Computed values

- β-Ga2O3 (C2/m), Al on Ga's site next to interstitial O, in its lowest form at each charge: DD-r2SCAN (remark: not checked against measurements) ε(1+/0) − E_v 2.10 eV, shift per unit pressure of the (+1/0) defect level measured from the valence band edge, E_T − E_V -7 meV/GPa, pressure coefficient of the (+1/0) transition level relative to the conduction band, as depth below the CBM 52 meV/GPa
- diamond cubic Si (Fd3̄m), B-In pair (B_{Si}–In_{Si}), in its lowest form at each charge: HSE06 (remark: the spin is unsure) ε(0/1-) − E_v 0.25 eV, shift per unit pressure of the (0/-1) defect level measured from the valence band edge, E_T − E_V -11 meV/GPa, pressure coefficient of the (0/-1) transition level relative to the conduction band, as depth below the CBM -6 meV/GPa
- 4H-SiC (P63mc), Rh on Si's site, in its lowest form at each charge: r2SCAN (remark: not checked against measurements) ε(0/1-) − E_v 1.88 eV, shift per unit pressure of the (0/-1) defect level measured from the valence band edge, E_T − E_V 7 meV/GPa, pressure coefficient of the (0/-1) transition level relative to the conduction band, as depth below the CBM -4 meV/GPa
- alpha-As₂Te₃, Ge-on-As substitution (Ge_{As}), on the 4i site with 6 Te neighbours at a mean 2.87 Å: DD-RSH-CAM (remark: spin-orbit coupling matters here, and is left out; may be too deep; a charge may not be stable; a less sure level; this method missed its lab check) ε(1+/0) − E_v 0.04 eV, E_c − ε(1+/0) 0.57 eV